First-principles data

Calculations on Se substituting for As (next to 3 Al and 1 Ga) in Ga3Al2P3As2 (space group Cm) (1 in 6) with RPBE+D3 yield a computed largest energy gap near the Fermi level of 1.609 eV and a computed energy of the lowest unoccupied state relative to the highest occupied state of 0.000 eV.
With PET-OMat-S+D3(BJ) (machine-learned potential), we obtain for a 2D sheet of rhombohedral indium telluride (InTe) (space group R3m) (3 layers) a cleavage energy of 0.3 J/m².
With DFT-PBE, we obtain for rhombohedral ZnGeO3 (space group R32) a formation enthalpy of -1.5 eV/atom.
Calculations on tetragonal ReNCl4 (space group I4) with HSE06@PBE (remark: doubtful) yield a computed largest energy gap near the Fermi level of 2.041 eV.
With DFT-PBEsol, we obtain for a neutral oxygen self-interstitial in magnesium oxide (MgO) (54-atom cell, Mg-rich) a defect formation energy of 8.2 eV.
With PBE+D3(BJ), we obtain for a (100)-oriented orthorhombic CuSbS2 surface (space group Pnma) (12.0 Å film) an EA of 4.7 eV. Measurements on CuSbS2 (Pnma) find an electron affinity of 3.43 eV (XPS).
Calculations on a sheet of Sn2SSe2Te (space group Pm) (1 layer) with rev-vdW-DF2 yield a computed energy band gap of 0.0 eV.
With DFT-PBE, we obtain for MgZn (space group Pmmn) a lattice parameter along the a axis of 3.083 Å, a unit cell dimension b of 4.845 Å, a length of lattice vector c of 4.950 Å, a ρ of 4.028 g cm⁻³, a mean nearest-neighbour (NN) spacing of 2.850 Å and a shortest interatomic contact of 2.850 Å.
Calculations on a film with its surfaces parallel to the (010) planes of intermetallic NiCu2 (about 11 Å thick, with Ag for the outermost Cu) with WC (remark: doubtful) yield a total magnetic moment per atom of 0.1 μ_B/atom.
With PBE+D3(BJ), we obtain for a 2D sheet of rhombohedral tantalum sulfide (TaS2) (space group R-3m) (3 layers) a cleavage energy of 0.6 J/m².
Calculations on a (001) film of Al (about 10 Å thick, with Ag for the outermost Al) with DFT (LDA) yield a work function of 4.6 eV.
Calculations on a sheet of TiS3 (space group P21/m) (1 layer) with DFT (LDA) yield an IP of 5.6 eV.